crystal  space group  case  method  result
TaZr4W5  P4/mmm  -  PBEsol  energy of formation 0.18 eV per atom
Cr2FeN  P63/mmc  -  PBEsol+SOC  density of states within about 0.2 eV of the Fermi level 0.975 states/eV per atom
GaAl3BP5  R3m  (10-10) in-plane biaxial strain of +1%  PBEsol  volume 18.9 Å³ per atom
Ca4Ni4Si3Ge  R3  -  HISS  volume 19.1 Å³ per atom